Calculated properties

Crystal, Symmetry, Case, lab value, Method, Result
RuZrTi₂N₄, P6̄m2, at 9 GPa, -, DFT-PBEsol, N(E) within ~0.2 eV of E_F 0.623 states/eV per atom
Heusler GaMnCo₂, -, +2.4% biaxial strain parallel to (001), "unstrained GaMnCo2 (L21, Fm-3m): ordered moment 3 μB (for Mn)", DFT (r2SCAN), N(E) within ~0.2 eV of E_F 0.634 states/eV per atom; average Fermi velocity 2.244 10⁵ m/s; electron spin polarization in an energy window around E_F 19.26 %; maximum spin magnetic moment on a single atom 2.883 Bohr magnetons
Ta₃TiC₃Si, R3m, -, -, SG4, N(E) within ~0.2 eV of E_F 0.456 states/eV per atom
CrFI₂, Immm, -, -, rev-vdW-DF2, N(E) within ~0.2 eV of E_F 0.163 states/eV per atom; average Fermi velocity 2.059 10⁵ m/s; electron spin polarization in an energy window around E_F 99.87 %; maximum spin magnetic moment on a single atom 2.914 Bohr magnetons